First-principles data

| Formula | System | Method | Remark | Energy of the transition state relative to the gas-phase reactant [eV] | Energy of the transition state less that on the clean surface, both relative to the gas [eV] |
|---|---|---|---|---|---|
| reaction Cu(P(CH3)3)(Cp)* → Cu(P(CH3)3)* + (Cp)* on Al-terminated θ-CuAl2(001) precovered with 2.7 CH3CH(CH2)CH3 per nm² | 1.83 nm² cell | optB88-vdW//rev-vdW-DF2 | the same calculation in rev-vdW-DF2 missed its lab check on clean surfaces' barriers; the saddle has no imaginary mode on a rigid slab; the surface itself rearranges; the layer rearranges into a higher form than its reference, and a lower one may exist; the search may have missed a lower arrangement of the layer | -1.97 | -0.06 |